Calculated properties

In2BAl2P5 (I-4m2) was studied in HSE06, where its electron effective mass m* equals 0.42 mₑ.
Within HSE06+D3, IF3 (P-1) is found to have an electron effective mass m* of 1.95 mₑ.
Within SCAN, monoclinic GaAl3Cd2Se8 (C2) is found to have an electron effective mass m* of 0.20 mₑ.
Within r²SCAN-L, PbHgSe2 (P3m1) is found to have an electron effective mass m* of 0.17 mₑ.
Within r²SCAN+D3(BJ), rhombohedral C4Cl3CoO4Si (R3) (+0.75% uniaxial strain along [11-20]) is found to have an electron effective mass m* of 6.71 mₑ.
Within PBEsol, tetragonal SrMoO4 (strontium molybdate) (I41/amd) is found to have an electron effective mass m* of 1.16 mₑ.
monoclinic Ga2In2SSe3 (Pm) was studied in r²SCAN+rVV10, where its electron effective mass m* equals 0.18 mₑ.
orthorhombic Mg4SSe2Te (Aem2) was studied in PBEsol, where its electron effective mass m* equals 0.22 mₑ.